Computed values

1. hafnium tin oxide HfSnO₄ (space group P2₁/c), under uniaxial strain of +3% in the [001] direction: PBEsol ε_s 19